Computed values

formula; symmetry; system; theory; result
PbSn3Te4; Pm-3m; external pressure of 6 GPa; r2SCAN; volume 30 Å³/atom
ZnSnO3; R32; -; PBEsol+D3(BJ); "c13 115.2 GPa; c33 237.2 GPa; c44 59.27 GPa; Poisson's ratio (Voigt–Reuss–Hill average) 0.341; longitudinal sound speed in the polycrystalline material 6.138 km s⁻¹; polycrystalline shear wave velocity 3.018 km s⁻¹"